1. Cu2H [C2/m], neutral H vacancy, 36-atom cell, H-rich: GGA-PBE defect formation enthalpy ΔH_f -0.3 eV